Relaxed structures from a DFT study of TaI5 adsorbed on Si-terminated TaSi2(10-12) precovered with 7.9 Cl per nm²

They can include metastable forms and reference structures, such as a clean host or a free molecule. Learned potentials proposed many of the starting structures, and made any amorphous part.

A slab (Cl12I5Si60Ta28), relaxed in rev-vdW-DF2 with the first 45 atoms held:
105
Lattice="14.3049 0 0 -4.6427 10.6756 0 0 0 27.5" pbc="T T F"
Si 10.787 1.638 6
Si 6.519 2.264 6.038
Si -0.298 5.197 6
Si 9.74 5.822 6.038
Si 2.923 8.755 6
Si -1.344 9.381 6.038
Si 13.721 0.529 6.488
Si 2.636 4.087 6.488
Si 5.857 7.646 6.488
Ta 8.317 0.564 6.88
Si 4.068 1.101 6.86
Ta 11.538 4.123 6.88
Si 7.289 4.66 6.86
Ta 0.454 7.681 6.88
Si 10.509 8.218 6.86
Ta 0.257 3.004 7.31
Ta 3.478 6.563 7.31
Ta 6.698 10.121 7.31
Ta 1.67 0.107 7.74
Ta 4.891 3.665 7.74
Ta 8.112 7.224 7.74
Si 9.069 3.049 7.759
Si -2.015 6.607 7.759
Si 1.205 10.166 7.759
Si 12.182 1.921 8.132
Si 1.098 5.48 8.132
Si 4.319 9.038 8.132
Si 6.761 2.045 8.581
Si 2.493 2.671 8.62
Si 9.981 5.604 8.581
Si 5.714 6.229 8.62
Si -1.103 9.162 8.581
Si 8.935 9.788 8.62
Si 9.695 0.936 9.069
Si -1.389 4.494 9.069
Si 1.831 8.053 9.069
Si 0.042 1.508 9.442
Si 3.263 5.067 9.442
Si 6.483 8.625 9.442
Ta 4.291 0.971 9.461
Ta 7.512 4.53 9.461
Ta 10.733 8.088 9.461
Ta 10.536 3.411 9.891
Ta -0.548 6.97 9.891
Ta 2.672 10.528 9.891
Ta 11.936 0.518 10.293
Si 5.04 3.436 10.312
Ta 0.868 4.056 10.34
Si 8.306 7.021 10.333
Ta 4.084 7.638 10.273
Si -2.821 10.573 10.305
Si 8.127 2.33 10.681
Si 11.367 5.862 10.694
Si 0.323 9.438 10.691
Si 1.709 6.651 11.135
Si 9.13 9.56 11.135
Si 12.78 3.096 11.23
Si 5.899 6.004 11.192
Si 4.956 10.236 11.163
Si 2.66 2.438 11.289
Si 5.638 1.35 11.746
Si 8.853 4.906 11.734
Si -2.153 8.477 11.67
Ta 3.536 4.988 11.945
Ta 0.241 1.326 12.017
Ta 6.718 8.565 12.041
Si 10.235 1.892 12.093
Si -0.756 5.402 12.087
Si 2.545 9.003 12.149
Ta 3.282 0.193 12.415
Ta 6.528 3.792 12.38
Ta 9.758 7.348 12.502
Ta 7.885 0.824 12.77
Ta 0.135 7.923 12.799
Ta 11.066 4.487 12.876
Si 4.365 7.437 12.856
Si 1.269 4.482 12.976
Si 7.327 6.332 13.104
Si 12.253 1.827 13.217
Si -3.705 9.774 13.211
Si 4.19 2.788 13.263
Si -2.159 6.765 13.432
Si 0.93 10.254 13.509
Si 8.804 3.072 13.679
Si 4.958 9.764 13.734
Si 8.175 10.122 13.668
Si 2.232 6.635 13.826
Cl 0.87 2.669 14.177
Cl 6.435 5.158 14.708
Cl 9.725 6.009 14.748
Cl -2.301 10.457 14.836
Cl 12.121 3.329 14.926
Cl 6.701 0.495 15.098
Cl -1.006 7.431 15.127
Cl 4.054 2.785 15.371
Cl 8.905 2.984 15.783
Cl 5.014 9.257 15.778
Cl 8.349 10.192 15.775
Cl 2.554 6.272 15.867
I 1.314 1.556 18.052
I -0.308 10.017 18.056
I 6.358 2.425 18.546
Ta 3.794 1.806 19.07
I 3.327 4.464 19.225
I 3.651 1.188 21.598

A slab (Cl12I5Si60Ta28), relaxed in rev-vdW-DF2 with the first 45 atoms held:
105
Lattice="14.3049 0 0 -4.6427 10.6756 0 0 0 27.5" pbc="T T F"
Si 10.787 1.638 6
Si 6.519 2.264 6.038
Si -0.298 5.197 6
Si 9.74 5.822 6.038
Si 2.923 8.755 6
Si -1.344 9.381 6.038
Si 13.721 0.529 6.488
Si 2.636 4.087 6.488
Si 5.857 7.646 6.488
Ta 8.317 0.564 6.88
Si 4.068 1.101 6.86
Ta 11.538 4.123 6.88
Si 7.289 4.66 6.86
Ta 0.454 7.681 6.88
Si 10.509 8.218 6.86
Ta 0.257 3.004 7.31
Ta 3.478 6.563 7.31
Ta 6.698 10.121 7.31
Ta 1.67 0.107 7.74
Ta 4.891 3.665 7.74
Ta 8.112 7.224 7.74
Si 9.069 3.049 7.759
Si -2.015 6.607 7.759
Si 1.205 10.166 7.759
Si 12.182 1.921 8.132
Si 1.098 5.48 8.132
Si 4.319 9.038 8.132
Si 6.761 2.045 8.581
Si 2.493 2.671 8.62
Si 9.981 5.604 8.581
Si 5.714 6.229 8.62
Si -1.103 9.162 8.581
Si 8.935 9.788 8.62
Si 9.695 0.936 9.069
Si -1.389 4.494 9.069
Si 1.831 8.053 9.069
Si 0.042 1.508 9.442
Si 3.263 5.067 9.442
Si 6.483 8.625 9.442
Ta 4.291 0.971 9.461
Ta 7.512 4.53 9.461
Ta 10.733 8.088 9.461
Ta 10.536 3.411 9.891
Ta -0.548 6.97 9.891
Ta 2.672 10.528 9.891
Ta 11.949 0.515 10.28
Si 5.047 3.455 10.315
Ta 0.852 4.066 10.291
Si 8.271 6.999 10.307
Ta 4.077 7.62 10.333
Si -2.79 10.571 10.339
Si 8.182 2.319 10.7
Si 11.354 5.888 10.682
Si 0.273 9.415 10.692
Si 2.692 2.444 11.129
Si 4.929 10.206 11.137
Si 12.826 3.108 11.162
Si 5.851 5.971 11.188
Si 1.693 6.652 11.231
Si 9.117 9.575 11.278
Si 5.714 1.365 11.677
Si 8.861 4.894 11.723
Si -2.25 8.45 11.729
Ta 6.744 8.526 11.943
Ta 0.296 1.438 12.025
Ta 3.461 4.88 12.022
Si 10.408 1.881 12.136
Si -0.864 5.458 12.115
Si 2.459 8.95 12.092
Ta 9.721 7.304 12.416
Ta 3.29 0.226 12.504
Ta 6.508 3.776 12.466
Ta 8.001 0.799 12.808
Ta 11.111 4.368 12.757
Si 12.233 0.321 12.877
Ta -0.028 8.038 12.87
Si 4.481 8.024 12.973
Si 4.16 2.648 13.21
Si 1.167 5.362 13.209
Si 7.359 6.29 13.181
Si -3.798 9.857 13.295
Si 1.055 10.317 13.415
Si 8.809 3.124 13.515
Si 12.842 2.648 13.727
Si 1.754 2.956 13.677
Si -2.324 6.663 13.694
Si 5.453 10.163 13.825
Cl 4.119 6.206 14.189
Cl -1.267 9.535 14.724
Cl 8.713 6.977 14.815
Cl 5.546 3.295 14.865
Cl 1.024 6.847 14.918
Cl 6.835 0.283 15.126
Cl 9.983 4.005 15.092
Cl 9.898 9.995 15.306
Cl 12.879 2.314 15.801
Cl 1.925 3.076 15.78
Cl -2.27 6.625 15.8
Cl 5.813 9.735 15.861
I 6.067 5.987 17.502
I 8.662 1.93 17.924
I 5.019 2.543 18.619
I 9.565 5.476 18.753
Ta 7.281 4.025 18.858
I 7.095 4.183 21.475

A slab (Cl12I5Si60Ta28), relaxed in rev-vdW-DF2 with the first 45 atoms held:
105
Lattice="14.3049 0 0 -4.6427 10.6756 0 0 0 27.5" pbc="T T F"
Si 10.787 1.638 6
Si 6.519 2.264 6.038
Si -0.298 5.197 6
Si 9.74 5.822 6.038
Si 2.923 8.755 6
Si -1.344 9.381 6.038
Si 13.721 0.529 6.488
Si 2.636 4.087 6.488
Si 5.857 7.646 6.488
Ta 8.317 0.564 6.88
Si 4.068 1.101 6.86
Ta 11.538 4.123 6.88
Si 7.289 4.66 6.86
Ta 0.454 7.681 6.88
Si 10.509 8.218 6.86
Ta 0.257 3.004 7.31
Ta 3.478 6.563 7.31
Ta 6.698 10.121 7.31
Ta 1.67 0.107 7.74
Ta 4.891 3.665 7.74
Ta 8.112 7.224 7.74
Si 9.069 3.049 7.759
Si -2.015 6.607 7.759
Si 1.205 10.166 7.759
Si 12.182 1.921 8.132
Si 1.098 5.48 8.132
Si 4.319 9.038 8.132
Si 6.761 2.045 8.581
Si 2.493 2.671 8.62
Si 9.981 5.604 8.581
Si 5.714 6.229 8.62
Si -1.103 9.162 8.581
Si 8.935 9.788 8.62
Si 9.695 0.936 9.069
Si -1.389 4.494 9.069
Si 1.831 8.053 9.069
Si 0.042 1.508 9.442
Si 3.263 5.067 9.442
Si 6.483 8.625 9.442
Ta 4.291 0.971 9.461
Ta 7.512 4.53 9.461
Ta 10.733 8.088 9.461
Ta 10.536 3.411 9.891
Ta -0.548 6.97 9.891
Ta 2.672 10.528 9.891
Ta 11.941 0.511 10.298
Si 5.046 3.432 10.315
Ta 0.867 4.063 10.335
Si 8.305 7.021 10.329
Ta 4.084 7.637 10.265
Si -2.826 10.565 10.322
Si 8.134 2.335 10.687
Si 11.361 5.868 10.692
Si 0.32 9.433 10.685
Si 1.711 6.662 11.125
Si 9.162 9.575 11.132
Si 2.668 2.44 11.24
Si 12.796 3.104 11.21
Si 5.894 5.996 11.184
Si 4.959 10.238 11.157
Si 5.66 1.353 11.736
Si 8.857 4.91 11.727
Si -2.17 8.504 11.708
Ta 3.52 4.996 11.949
Ta 6.708 8.555 12.019
Ta 0.247 1.333 12.054
Si 10.237 1.898 12.107
Si -0.783 5.416 12.061
Si 2.572 8.998 12.126
Ta 3.325 0.226 12.386
Ta 6.543 3.791 12.394
Ta 9.743 7.365 12.495
Ta 7.903 0.819 12.774
Si 4.367 7.425 12.846
Ta 0.134 7.918 12.808
Ta 11.059 4.495 12.879
Si 1.239 4.548 12.957
Si 4.216 2.817 13.113
Si 7.325 6.336 13.087
Si 12.274 1.87 13.193
Si -2.168 6.768 13.444
Si -3.616 9.798 13.42
Si 0.988 10.219 13.477
Si 8.227 10.046 13.572
Si 8.802 3.079 13.693
Si 4.952 9.72 13.73
Si 2.247 6.64 13.836
Cl 0.782 2.777 14.173
Cl 3.56 1.539 14.735
Cl 6.436 5.189 14.709
Cl 9.723 6.024 14.747
Cl 12.067 3.304 14.935
Cl 6.717 0.452 15.112
Cl -0.94 7.359 15.123
Cl -3.093 9.77 15.482
Cl 8.014 10.369 15.659
Cl 8.867 2.999 15.803
Cl 4.896 9.119 15.756
Cl 2.562 6.162 15.86
I 5.404 3.334 17.68
I 0.93 2.056 17.907
I -0.603 10.552 18.268
Ta 3.306 2.389 19.032
I 2.656 4.933 19.701
I 3.562 1.724 21.58

A slab (Cl12I5Si60Ta28), relaxed in rev-vdW-DF2 with the first 45 atoms held:
105
Lattice="14.3049 0 0 -4.6427 10.6756 0 0 0 27.5" pbc="T T F"
Si 10.787 1.638 6
Si 6.519 2.264 6.038
Si -0.298 5.197 6
Si 9.74 5.822 6.038
Si 2.923 8.755 6
Si -1.344 9.381 6.038
Si 13.721 0.529 6.488
Si 2.636 4.087 6.488
Si 5.857 7.646 6.488
Ta 8.317 0.564 6.88
Si 4.068 1.101 6.86
Ta 11.538 4.123 6.88
Si 7.289 4.66 6.86
Ta 0.454 7.681 6.88
Si 10.509 8.218 6.86
Ta 0.257 3.004 7.31
Ta 3.478 6.563 7.31
Ta 6.698 10.121 7.31
Ta 1.67 0.107 7.74
Ta 4.891 3.665 7.74
Ta 8.112 7.224 7.74
Si 9.069 3.049 7.759
Si -2.015 6.607 7.759
Si 1.205 10.166 7.759
Si 12.182 1.921 8.132
Si 1.098 5.48 8.132
Si 4.319 9.038 8.132
Si 6.761 2.045 8.581
Si 2.493 2.671 8.62
Si 9.981 5.604 8.581
Si 5.714 6.229 8.62
Si -1.103 9.162 8.581
Si 8.935 9.788 8.62
Si 9.695 0.936 9.069
Si -1.389 4.494 9.069
Si 1.831 8.053 9.069
Si 0.042 1.508 9.442
Si 3.263 5.067 9.442
Si 6.483 8.625 9.442
Ta 4.291 0.971 9.461
Ta 7.512 4.53 9.461
Ta 10.733 8.088 9.461
Ta 10.536 3.411 9.891
Ta -0.548 6.97 9.891
Ta 2.672 10.528 9.891
Ta 11.938 0.515 10.288
Si 5.031 3.43 10.3
Ta 0.87 4.066 10.337
Si 8.295 7.013 10.34
Ta 4.071 7.632 10.272
Si -2.814 10.555 10.32
Si 8.134 2.336 10.672
Si 11.382 5.88 10.689
Si 0.314 9.424 10.713
Si 1.695 6.641 11.148
Si 9.112 9.544 11.136
Si 2.673 2.426 11.237
Si 12.799 3.105 11.213
Si 5.923 6.019 11.205
Si 4.964 10.225 11.157
Si 5.665 1.374 11.679
Si -2.143 8.449 11.734
Si 8.829 4.937 11.799
Ta 0.253 1.326 12.012
Ta 3.543 4.967 11.951
Ta 6.717 8.536 12.026
Si 10.226 1.907 12.062
Si -0.775 5.487 12.187
Si 2.554 9.011 12.189
Ta 6.498 3.796 12.383
Ta 9.817 7.33 12.447
Ta 3.302 0.22 12.454
Ta 7.909 0.848 12.764
Ta 11.117 4.417 12.79
Si 4.371 7.463 12.843
Ta 0.16 7.965 12.931
Si 1.251 4.441 12.957
Si 12.242 1.795 13.18
Si 4.143 2.705 13.206
Si -3.736 9.768 13.198
Si 7.36 6.396 13.267
Si 0.944 10.358 13.48
Si 8.786 3.127 13.652
Si -2.218 6.73 13.713
Si 4.986 9.789 13.73
Si 8.09 10.157 13.661
Si 2.291 6.546 13.79
Cl 0.876 2.646 14.189
Cl 6.168 5.077 14.632
Cl 8.923 6.709 14.841
Cl -2.33 10.316 14.839
Cl 12.1 3.292 14.874
Cl 6.726 0.557 15.082
Cl 0.274 8.293 15.354
Cl 8.882 3.329 15.749
Cl 2.719 6.104 15.793
Cl -2.301 6.547 15.805
Cl 5.007 9.257 15.781
Cl 8.344 10.206 15.762
I 3.999 2.656 16.437
I 5.714 5.686 18.177
I 6.851 1.385 18.663
Ta 5.024 3.271 18.951
I 2.539 2.807 19.812
I 5.775 3.72 21.499

A slab (Cl12I5Si60Ta28), relaxed in rev-vdW-DF2 with the first 45 atoms held:
105
Lattice="14.3049 0 0 -4.6427 10.6756 0 0 0 27.5" pbc="T T F"
Si 10.787 1.638 6
Si 6.519 2.264 6.038
Si -0.298 5.197 6
Si 9.74 5.822 6.038
Si 2.923 8.755 6
Si -1.344 9.381 6.038
Si 13.721 0.529 6.488
Si 2.636 4.087 6.488
Si 5.857 7.646 6.488
Ta 8.317 0.564 6.88
Si 4.068 1.101 6.86
Ta 11.538 4.123 6.88
Si 7.289 4.66 6.86
Ta 0.454 7.681 6.88
Si 10.509 8.218 6.86
Ta 0.257 3.004 7.31
Ta 3.478 6.563 7.31
Ta 6.698 10.121 7.31
Ta 1.67 0.107 7.74
Ta 4.891 3.665 7.74
Ta 8.112 7.224 7.74
Si 9.069 3.049 7.759
Si -2.015 6.607 7.759
Si 1.205 10.166 7.759
Si 12.182 1.921 8.132
Si 1.098 5.48 8.132
Si 4.319 9.038 8.132
Si 6.761 2.045 8.581
Si 2.493 2.671 8.62
Si 9.981 5.604 8.581
Si 5.714 6.229 8.62
Si -1.103 9.162 8.581
Si 8.935 9.788 8.62
Si 9.695 0.936 9.069
Si -1.389 4.494 9.069
Si 1.831 8.053 9.069
Si 0.042 1.508 9.442
Si 3.263 5.067 9.442
Si 6.483 8.625 9.442
Ta 4.291 0.971 9.461
Ta 7.512 4.53 9.461
Ta 10.733 8.088 9.461
Ta 10.536 3.411 9.891
Ta -0.548 6.97 9.891
Ta 2.672 10.528 9.891
Si 5.061 3.446 10.308
Ta 0.863 4.09 10.306
Ta 4.084 7.628 10.339
Ta 11.966 0.533 10.395
Si 8.3 7.019 10.371
Si -2.831 10.56 10.371
Si 8.118 2.292 10.709
Si 11.412 5.856 10.7
Si 0.298 9.427 10.731
Si 12.786 3.136 11.105
Si 6.017 6.018 11.09
Si 1.69 6.65 11.135
Si 2.705 2.449 11.222
Si 9.211 9.595 11.194
Si 4.949 10.177 11.176
Si -2.158 8.449 11.549
Si 8.874 4.898 11.633
Si 5.601 1.331 11.844
Ta 0.253 1.489 11.965
Ta 3.56 5.018 11.967
Ta 6.738 8.443 12.044
Si 2.494 8.99 12.041
Si 10.219 1.929 12.076
Si -0.713 5.466 12.08
Ta 6.485 3.752 12.422
Ta 9.85 7.364 12.49
Ta 3.249 0.17 12.603
Ta 11.147 4.445 12.802
Ta 7.956 0.795 12.898
Si 1.164 4.003 12.911
Ta 0.061 7.972 12.94
Si 4.298 7.467 13.063
Si 12.264 1.601 13.177
Si 4.037 2.848 13.325
Si 8.832 3.191 13.649
Si 6.121 5.993 13.579
Si 1.967 6.268 13.603
Si 5.18 9.82 13.673
Si 0.998 10.321 13.685
Si -2.034 6.537 13.829
Si -2.688 8.798 13.936
Cl 1.128 0.609 14.002
Si -0.856 3.484 14.045
Cl 8.244 8.631 13.989
Cl 9.479 5.908 14.42
Cl 5.668 3.212 14.845
Ta 2.732 8.783 14.943
Cl 2.628 3.025 15.005
Cl 4.123 0.453 15.073
Cl 11.905 0.798 15.093
Cl 6.606 6.053 15.626
I 7.563 0.783 15.725
Cl 9.561 3.245 15.664
Cl -2.087 5.798 15.83
I 0.176 8.026 15.804
Cl -0.323 3.094 16.03
I 2.981 6.073 15.99
Cl -3.136 9.031 16.023
I 5.328 9.053 16.201
I 2.348 9.004 18.11

A slab (Cl12Si60Ta27), relaxed in rev-vdW-DF2 with the first 45 atoms held:
99
Lattice="14.3049 0 0 -4.6427 10.6756 0 0 0 27.5" pbc="T T F"
Si 10.787 1.638 6
Si 6.519 2.264 6.038
Si -0.298 5.197 6
Si 9.74 5.822 6.038
Si 2.923 8.755 6
Si -1.344 9.381 6.038
Si 13.721 0.529 6.488
Si 2.636 4.087 6.488
Si 5.857 7.646 6.488
Ta 8.317 0.564 6.88
Si 4.068 1.101 6.86
Ta 11.538 4.123 6.88
Si 7.289 4.66 6.86
Ta 0.454 7.681 6.88
Si 10.509 8.218 6.86
Ta 0.257 3.004 7.31
Ta 3.478 6.563 7.31
Ta 6.698 10.121 7.31
Ta 1.67 0.107 7.74
Ta 4.891 3.665 7.74
Ta 8.112 7.224 7.74
Si 9.069 3.049 7.759
Si -2.015 6.607 7.759
Si 1.205 10.166 7.759
Si 12.182 1.921 8.132
Si 1.098 5.48 8.132
Si 4.319 9.038 8.132
Si 6.761 2.045 8.581
Si 2.493 2.671 8.62
Si 9.981 5.604 8.581
Si 5.714 6.229 8.62
Si -1.103 9.162 8.581
Si 8.935 9.788 8.62
Si 9.695 0.936 9.069
Si -1.389 4.494 9.069
Si 1.831 8.053 9.069
Si 0.042 1.508 9.442
Si 3.263 5.067 9.442
Si 6.483 8.625 9.442
Ta 4.291 0.971 9.461
Ta 7.512 4.53 9.461
Ta 10.733 8.088 9.461
Ta 10.536 3.411 9.891
Ta -0.548 6.97 9.891
Ta 2.672 10.528 9.891
Ta 11.937 0.517 10.293
Si 5.039 3.437 10.312
Ta 0.869 4.055 10.34
Si 8.307 7.022 10.333
Ta 4.084 7.638 10.272
Si -2.821 10.574 10.305
Si 8.126 2.329 10.682
Si 11.367 5.862 10.694
Si 0.322 9.437 10.69
Si 1.71 6.651 11.133
Si 9.132 9.562 11.137
Si 12.78 3.096 11.229
Si 5.899 6.005 11.19
Si 4.956 10.236 11.162
Si 2.661 2.44 11.293
Si 5.634 1.354 11.748
Si 8.854 4.905 11.733
Si -2.153 8.477 11.671
Ta 3.536 4.988 11.945
Ta 0.242 1.326 12.018
Ta 6.72 8.567 12.04
Si 10.232 1.893 12.094
Si -0.758 5.401 12.085
Si 2.547 9 12.146
Ta 3.281 0.192 12.416
Ta 6.529 3.794 12.379
Ta 9.759 7.348 12.502
Ta 7.883 0.821 12.769
Ta 0.136 7.92 12.798
Ta 11.065 4.486 12.877
Si 4.368 7.438 12.854
Si 1.268 4.488 12.976
Si 7.329 6.334 13.101
Si 12.251 1.825 13.214
Si -3.702 9.773 13.215
Si 4.193 2.793 13.27
Si -2.159 6.764 13.431
Si 0.931 10.252 13.499
Si 8.799 3.07 13.684
Si 4.961 9.766 13.731
Si 8.181 10.122 13.668
Si 2.237 6.633 13.826
Cl 0.865 2.674 14.176
Cl 6.433 5.166 14.702
Cl 9.725 6.004 14.745
Cl -2.295 10.464 14.849
Cl 12.11 3.318 14.925
Cl 6.694 0.48 15.101
Cl -1.001 7.428 15.125
Cl 4.057 2.766 15.369
Cl 8.882 2.986 15.788
Cl 5.028 9.26 15.774
Cl 8.353 10.21 15.774
Cl 2.573 6.281 15.866
